formula, symmetry, case, theory, remark, result
(010) orthorhombic BaPa2Ir3 surface, No. 63, -, r2SCAN meta-GGA, -, electron work function 2.24 eV
Ni2PtBe2, P4/nmm, "(001) surface, no spin", DFT (PBE), -, electron work function 5.62 eV
ErOsSi, Pnma, -, r2SCAN meta-GGA, 4f moments left out, magnetic moment 0.00 μB/atom
orthorhombic Tl6Se2IBr, No. 31, -, HSE06+D3, -, mean atomic volume 32.0 Å³ per atom